{"formula": "Hf on W's site beside an adatom of H in free-standing monolayer 2H-WSe2", "xc": "DFT-HSE06", "remark": "depends on the cell's size; the same atoms are lower as another defect; such values missed their lab check", "transition level above valence band (+1/0) [eV]": -0.21, "transition level below conduction band (+1/0) [eV]": 2.29, "transition level relative to the vacuum level (+1/0) [eV]": -5.68}
{"formula": "gaseous MoCl3(OMe)⁺", "case": "doublet, cation of: trichloro(methoxo)molybdenum", "xc": "ωB97X-D3(BJ)", "highest Hirshfeld spin population on one Cl atom": 0.10, "Hirshfeld spin population on the methoxo ligand": 0.03}
{"formula": "SiH2I2/RhSi(011) (MnP-type, Si-terminated, axes b < a < c)", "xc": "optB88-vdW//rev-vdW-DF2", "remark": "the same calculation in rev-vdW-DF2 missed its lab check on binding energies; some starts fell apart, so it may be short-lived", "harmonic free energy of adsorption at 10 Pa (200 °C) [eV]": 0.45, "harmonic free energy of adsorption at 10 Pa (300 °C) [eV]": 0.70, "harmonic free energy of adsorption at 10 Pa (400 °C) [eV]": 0.96}
{"formula": "γ-InSe", "sg": "#160", "case": "Zn interstitial, using elemental reference phases for the atomic chemical potentials", "xc": "rev-vdW-DF2 with HSE06 band edges", "remark": "a lower state may be missing; not checked against measurements", "formation energy with Fermi level in mid gap [eV]": 1.00, "most stable charge with Fermi level in mid gap [e]": 2}